Calculated properties

tetragonal SrTiO3 in I4/mcm, (100) surface, 11.1 Å thick by PBE+U (remark: doubtful: it includes the strain energy of another functional's geometry) => surface energy 1.19 J/m²
Si3C in Pmn21, (100) surface, 8.4 Å thick by PW91 (remark: doubtful: it includes the strain energy of another functional's geometry) => surface energy 1.22 J/m²
MoP (molybdenum phosphide) in P63/mmc, (10-10) surface, 11.1 Å thick by MACE-MPA-0 (machine-learned potential) => surface energy 1.64 J/m²
NiAs-type PtSb, (10-10) surface, 14.6 Å thick by PBE => surface energy 0.54 J/m²
Sc3InN4 (scandium indium nitride) in R-3m, (11-20) surface, 4.8 Å thick by PET-MAD-S 1.6 (machine-learned potential) => surface energy 2.91 J/m²
YScAlN3 (yttrium scandium aluminum nitride) in P3m1, (11-20) surface, 9.5 Å thick by PBE (remark: doubtful: it includes the strain energy of another functional's geometry) => surface energy 1.83 J/m²
Al6AsP2Sb3 in Cm, (010) surface, 18.6 Å film by PBEsol => surface energy 0.62 J/m²
Fe3Co2Pt in P4/mmm, (110) surface, 3.9 Å film by LDA (remark: doubtful: it includes the strain energy of another functional's geometry) => surface energy 3.04 J/m²
GeSc2SeTe3 in Imm2, (100) surface, 14.3 Å film by PBE (remark: doubtful: it includes the strain energy of another functional's geometry) => surface energy 0.16 J/m²
InGa2Al2Sb5 (indium gallium aluminum antimonide) in R3m, (11-20) surface, 6.7 Å thick by r2SCAN (remark: doubtful: it includes the strain energy of another functional's geometry) => surface energy 0.57 J/m²
beta-MoSi2 in P6222, (0001) surface, 4.4 Å thick by PET-MAD-S 1.6 (machine-learned potential) => surface energy 2.03 J/m²
SbTe in P-3m1, (10-10) surface, 5.0 Å thick by PET-OMat-S (machine-learned potential) => surface energy 0.24 J/m²
InAl2P3 (indium aluminum phosphide) in Cmc21, (100) surface, 6.0 Å thick by PBE+D3(BJ) (remark: doubtful: it includes the strain energy of another functional's geometry) => surface energy 1.04 J/m²
Mg2SSe in P3m1, (11-20) surface, 8.3 Å thick by PW91 (remark: doubtful: it includes the strain energy of another functional's geometry) => surface energy 0.45 J/m²
monoclinic Ga2O3, (001) surface, 11.4 Å thick by LDA (remark: doubtful: it includes the strain energy of another functional's geometry) => surface energy 1.43 J/m²
Ni6SiSe2 in I4mm, (100) surface, 3.5 Å film by PBEsol => surface energy 1.48 J/m²
intermetallic Ni3Sn in Pmmn, (100) surface, 8.4 Å thick by LDA (remark: doubtful: it includes the strain energy of another functional's geometry) => surface energy 1.89 J/m²
intermetallic NiCu2 in I4/mmm, (001) surface, 10.6 Å thick by PBE (remark: doubtful: it includes the strain energy of another functional's geometry) => surface energy 1.46 J/m²
K2PtS2 (potassium platinum sulfide) in Immm, (010) surface, 13.7 Å thick by RPBE (remark: doubtful: it includes the strain energy of another functional's geometry) => surface energy 0.42 J/m²
Ga3AlAs3Sb in Cm, (010) surface, 4.1 Å thick by vdW-DF (remark: doubtful: it includes the strain energy of another functional's geometry) => surface energy 0.45 J/m²
VCoSi (vanadium cobalt silicide) in Pnma, (100) surface, 11.8 Å thick by BLYP (remark: doubtful: it includes the strain energy of another functional's geometry) => surface energy 2.35 J/m²
GaSb (gallium antimonide), (110) surface, 17.3 Å thick by PBE+D3(BJ) (remark: doubtful: it includes the strain energy of another functional's geometry) => surface energy 0.68 J/m²
TaSiAs in P4/nmm, (100) surface, 8.7 Å thick by r2SCAN => surface energy 2.02 J/m²
In2NAs in P3m1, (11-20) surface, 5.9 Å thick by PBE => surface energy 0.36 J/m²
CuTe in Fm-3m, (110) surface, 5.7 Å film by PBEsol => surface energy 0.72 J/m²
In in Im-3m, (110) surface, 21.5 Å film by PBE => surface energy 0.30 J/m²; vs observed: In (I4/mmm): mean surface energy = 0.63 J/m² (generally measured just below the melting point)
In3Ga2As3Sb2 in R3m, (11-20) surface, 6.5 Å thick by PBEsol => surface energy 0.52 J/m²
intermetallic NiCuAl2 in P4/mmm, (110) surface, 10.2 Å thick by r2SCAN => surface energy 1.48 J/m²
MgSiO3 in C2/m, (100) surface, 15.5 Å thick by MACE-MPA-0 (machine-learned potential) => surface energy 0.86 J/m²
MgCd4Se5 in I-4m2, (100) surface, 8.6 Å film by PBEsol => surface energy 0.36 J/m²
IrPtSi2 (iridium platinum silicide) in Pmc21, (010) surface, 12.0 Å thick by LDA (remark: doubtful: it includes the strain energy of another functional's geometry) => surface energy 2.71 J/m²
CoNi2Si6 (cobalt nickel silicide) in Immm, (001) surface, 11.3 Å thick by RPBE (remark: doubtful: it includes the strain energy of another functional's geometry) => surface energy 1.14 J/m²